First-principles data

At the r2SCAN meta-GGA level, Sc at the coherent twin boundary of a Σ3 (111)[1-10] symmetric tilt bicrystal of fcc Cu (Cu-site substitution, solute areal density 1.51 nm⁻²) (remark: the solute's site lies off the boundary plane) shows a shortest scandium-copper distance of 2.60 angstrom, a net atomic charge of the Sc solute from Bader analysis of 1.51 e and a change in grain boundary normal expansion with respect to the clean boundary of 0.07 angstrom.